Calculated properties

Ga3NPAs [Imm2], on the lattice of Al3NPAs by r2SCANh → theoretical minimum direct band gap 0.804 eV
Ti2N2O [Cmc21] by GAM → CBM effective mass 1.00 m_0
TaPd [P4/nmm] by DFT-r2SCAN (remark: without LO-TO splitting) → highest-frequency Γ mode without LO–TO splitting 196 cm^-1
In2GaP2As [Cm] by DFT-HSE06 → theoretical bandgap 1.17 eV
InBN2 [P-4m2], -1.5% biaxial strain in the (110) plane by DFT-r2SCAN → perpendicular strain ε_⊥ along the (110) normal 1.491 %
In3PSb2 [P3m1] by HISS+SOC → average volume per atom 31.0 Å3/atom
K2BaSnI6 [R3], +1.6% uniaxial strain along [11-20], other dimensions held by MACE-MPA-0 (machine-learned potential) → lowest optical-branch frequency at the BZ center (negative for an imaginary mode) 27.96 cm^-1
MgCdZnSe3 [R3m], on the lattice of MgCdZnS3 by DFT-HSE06 (remark: without LO-TO splitting) → highest-frequency Γ mode without LO–TO splitting 358 cm^-1
LaTlSTe [R3m] by PBE0 → theoretical bandgap 2.75 eV
Hf2TaNbGe2 [Immm], +4.5% shear strain between [001] and [010] by HSEsol+SOC → density of states within about 0.2 eV of the Fermi energy 0.349 states/eV per atom
KLi2F3 [Immm], +1.6% biaxial strain in the (010) plane, other dimensions held by DFT-PBEsol → theoretical minimum direct band gap 6.987 eV
TiRh4Zn2Mg [P4/mmm] by DFT-r2SCAN → average volume per atom 13.9 Å3/atom
HgZn7S6Se2 [P3m1] by Stillinger-Weber (force field) → average volume per atom 21.2 Å3/atom
V2GaC [R3m] by DFT-r2SCAN → bulk resistivity × MFP, basal plane 9.173 10⁻¹⁶ Ω m², bulk resistivity × MFP, c direction 35.90 10⁻¹⁶ Ω m²
SiGe [R-3m], -1.5% biaxial strain in the (0001) plane by GFN1-xTB (tight binding) (remark: doubtful: the gap is so narrow that the bands may be crossed or inverted) → theoretical bandgap 0.12 eV [lab value: Si0.5Ge0.5 (alloy, amorphous): optical gap = 1.43 eV (film, hydrogenated a-Si,Ge:H, about 50 at.% Ge, magnetron sputtered, Tauc plot)]
Ti2Sn [P63/mmc] by rMS-RPBEl → density of states within about 0.2 eV of the Fermi energy 0.537 states/eV per atom
HfTi2V6Mn3 [Immm], -1.2% biaxial strain in the (001) plane by HISS → average volume per atom 13.2 Å3/atom
BaSrSn2S6 [Amm2] by DFT (LDA) → formation energy per atom -1.28 eV/atom
MgHfPtZn [F-43m], at 10 GPa by DFT-r2SCAN → average volume per atom 15.8 Å3/atom
Al5P2AsSb2 [I-4m2] by GW (G₀W₀@r2SCAN) → theoretical bandgap 1.63 eV
Nb2MoW [Ama2] by DFT-HSE06 → theoretical bandgap 0.00 eV
Cd2ZnSeTe2 [I-4m2] by PET-OMat-S+D3(BJ) (machine-learned potential) → average volume per atom 30.5 Å3/atom
Nb4Ti3Mo2 [P-3m1] by LAK → density of states within about 0.2 eV of the Fermi energy 1.284 states/eV per atom
Zr2TiS2Se4 [P-3m1] by r2SCAN+D3(BJ) → ρ 4.837 g/cm³, average nearest-neighbor distance 2.604 Å, unit-cell parameter a 3.669 Å, cell length c 17.97 Å, average distance from the Zr site to its 6 nearest neighbors 2.666 Å
AgSbAsF12 [P1] by DFT-r2SCAN → density of states within about 0.4 eV of the Fermi energy 0.201 states/eV per atom
TaRhNi4 [F-43m], +0.75% biaxial strain in the (001) plane by DFT-r2SCAN → ρ 11.95 g/cm³, average nearest-neighbor distance 2.453 Å, smallest first-neighbour distance of rhodium 2.719 Å, longest Rh bond length in the first coordination shell 2.861 Å, perpendicular strain ε_⊥ along the (001) normal -0.629 %
InGa2Al3P6 [P-4m2], at 1.5 GPa by DFT-PBEsol (remark: without LO-TO splitting) → highest-frequency Γ mode without LO–TO splitting 464 cm^-1
KLaPo2 [P63/mmc] by PET-MAD-S 1.6 (machine-learned potential) → average volume per atom 40.4 Å3/atom
RbAlPH [P63mc], +3% biaxial strain in the (0001) plane, other dimensions held by rev-vdW-DF2 → theoretical minimum direct band gap 2.225 eV
HfZrTi2N2 [Pm] by DFT-PBEsol (remark: without LO-TO splitting) → highest-frequency Γ mode without LO–TO splitting 595 cm^-1
dilithium oxide [Pnma], -1% uniaxial strain along [010] by r2SCAN+D4 → static ε_r 12.7 [lab value: unstrained Li2O (Fm-3m): static permittivity = 6 (at 7-15 GHz, before irradiation, microwave cavity perturbation)]
CoGeSi [F-43m] by DFT-PBEsol → bulk elastic modulus 156 GPa